Calculated properties

Task: estimate the DFT (PBEsol) result for a neutral N-on-B antisite in BC2N (Pmm2) (32-atom cell, from the pure elements).
Answer: formation energy E_f 5.99 eV

Task: estimate the DFT-LDA result for the Ge5STe4(010) surface (Cm) (8.3 Å film) (remark: doubtful: it includes the strain energy of another functional's geometry).
Answer: surface formation energy 0.43 J m⁻²

Experimentally, SiO2 (phase not stated) has an electron affinity of 0.9 eV.
Task: estimate the DFT (PBE) result for the alpha-quartz silica(0001) surface (P3121) (16.4 Å film).
Answer: electron affinity χ 4.51 eV

Task: estimate the HSE06 hybrid DFT result for the ZnMgO2(11-20) surface (R3m) (8.2 Å film).
Answer: electron affinity χ 3.29 eV

Q: What does MACE-MPA-0 (machine-learned potential) give for Zr substituting for Ti in a sheet of TiSe2 (1 in 12)?
A: The substitution energy E_sub is -0.53 eV.

Task: estimate the WC result for the FeB-type titanium monosilicide(010) surface (Pnma) (5.4 Å film).
Answer: WF 3.91 eV

Q: What does r2SCAN meta-GGA give for the (11-20) surface of TiMoN2 (P63/mmc) (5.7 Å film)?
A: The WF is 3.50 eV.

Q: What does DFT-LDA give for a two-dimensional (2D) nanosheet of boron nitride (P-6m2) (2 layers)?
A: The energy of cleavage is 0.16 J m⁻².